Calculated properties

Si2C3 (R3m) by DFT-PBEsol -> near-Fermi-level density of states (DOS, window half-width ≈ 0.2 eV) 0.134 states/eV per atom
Ba4SrCdN2Bi2 (Cmmm) by SevenNet-0 (machine-learned potential) -> average volume per atom 31.9 A^3/atom
trigonal InGaWO6 (P-31c), -1.5% uniaxial strain along [0001] by DFT (LDA) -> calculated bandgap 2.57 eV
monoclinic Ge4SeTe3 (Cm), +1.8% shear strain between [010] and [001] by GW (G₀W₀@HSE06) -> calculated bandgap 0.53 eV